Crystal, Space group, Theory, Imaginary part of the dielectric constant due to interband transitions at 0.5 eV, Imaginary part of the dielectric constant due to interband transitions at 0.75 eV, Imaginary part of the dielectric constant due to interband transitions at 1 eV, Imaginary part of the dielectric constant due to interband transitions at 1.25 eV, Imaginary part of the dielectric constant due to interband transitions at 1.5 eV, Imaginary part of the dielectric constant due to interband transitions at 2 eV
SnAlAg3, "P21/m, No. 11", r²SCAN, 110, 73, 43, 34, 27, 20